Simulation summary

At the LDA level, CoFeB (Fmmm, no. 69) shows a calculated band-gap energy of 0.0 eV.